DFT results

compound	functional	remark	E_m(Nb_i) along [001], interstitial or interstitialcy [eV]
diffusion of Nb along the fcc Rh Σ5 (310)[001] symmetric tilt GB	RPBE	the same calculation in r2SCAN missed its lab check; may depend on the cell's width	0.57